HfNb4C2N3 (R3m, #160), under biaxial strain of +1.6% in the (0001) plane by PET-OMat-S (machine-learned potential) => volume 11.6 Å^3/atom
NaLaTi2O6 (Pmm2), at 5 GPa by MACE-MPA-0 (machine-learned potential) => volume 11.7 Å^3/atom